DFT results

## Ga₃AsS₃ [Cm]
r2SCAN+rVV10 results
theoretical band gap: 1.3 eV

## Sm2Rh3Ge [R-3m]
r²SCAN results
remark: 4f levels left out
theoretical band gap: 0.0 eV

## Zr₆ON [R32]
HSE06 results
theoretical band gap: 0.0 eV

## RaAg₂S₂ [I4₁/amd]
HSE06 results
theoretical band gap: 3.1 eV

## EuGd₂BeO₅ [Pnma]
r²SCAN results
theoretical band gap: 0.0 eV

## Bi₂SeS₂ [R3̄m]
HSE06 results
theoretical band gap: 1.4 eV

## defect chalcopyrite CdGa2S4 [I-4]
HSE06 results
theoretical band gap: 3.3 eV
measured: band gap 3.58 eV (reflection spectra)

## GaTi₄N₃ [P6₃/mmc]
r²SCAN results
theoretical band gap: 0.0 eV